Hf₂TiPd₂Al₅ [P4/mbm]
functional: r2SCAN
resistivity times mean free path along worst axis: 23.3 ×10⁻¹⁶ Ω m²

Ni₃Zn₄ [P6₃/m]
functional: r2SCAN
resistivity times mean free path along worst axis: 11.7 ×10⁻¹⁶ Ω m²

ScMg₂Al [Pmmm]
functional: r2SCAN
resistivity times mean free path along worst axis: 19.8 ×10⁻¹⁶ Ω m²

La2Fe3B5 [C2]
functional: r2SCAN
resistivity times mean free path along worst axis: 56.2 ×10⁻¹⁶ Ω m²

ScZr₂In [I4/mmm]
functional: r2SCAN
resistivity times mean free path along worst axis: 44.9 ×10⁻¹⁶ Ω m²

VNiB₃ [Cmcm]
functional: r2SCAN
resistivity times mean free path along worst axis: 28.7 ×10⁻¹⁶ Ω m²

La₂RuZn₂ [C2/m]
functional: r2SCAN
resistivity times mean free path along worst axis: 30.6 ×10⁻¹⁶ Ω m²

Y₄Ag₃In [R3̄m]
functional: r2SCAN
resistivity times mean free path along worst axis: 16.2 ×10⁻¹⁶ Ω m²

Hf₂Pd₃Zn [P4mm]
functional: r2SCAN
resistivity times mean free path along worst axis: 37.0 ×10⁻¹⁶ Ω m²

CaLaRu₂Si₄ [Pm]
functional: r2SCAN
resistivity times mean free path along worst axis: 55.4 ×10⁻¹⁶ Ω m²

LaRuIr₂Ga₄ [R3̄m]
functional: r2SCAN
resistivity times mean free path along worst axis: 41.8 ×10⁻¹⁶ Ω m²

CuNbSe₂ [P2₁/m]
functional: r2SCAN
resistivity times mean free path along worst axis: 65.3 ×10⁻¹⁶ Ω m²